DFT results

We ran DFT (PBEsol) on YPt2In [P6_3/mmc] (r2SCAN structure) and found that its product ρλ of resistivity and mean free path (constant mean free path, along a) is 12.2 ×10⁻¹⁶ Ω m², its product ρλ of resistivity and mean free path (constant mean free path, along c) is 17.0 ×10⁻¹⁶ Ω m² and its product ρλ of resistivity and mean free path (constant mean free path, from the conductivity's mean over directions) is 13.5 ×10⁻¹⁶ Ω m².

We ran r2SCAN meta-GGA on L10 silver antimony ditelluride (r2SCAN structure) (remark: without dispersion, so weakly bound layers or chains may lie too far apart; the lattice has imaginary phonons at 295 K in one or more functionals) and found that its product ρλ of resistivity and mean free path (constant mean free path, along a) is 17.6 ×10⁻¹⁶ Ω m², its product ρλ of resistivity and mean free path (constant mean free path, along c) is 24.3 ×10⁻¹⁶ Ω m² and its product ρλ of resistivity and mean free path (constant mean free path, from the conductivity's mean over directions) is 19.3 ×10⁻¹⁶ Ω m².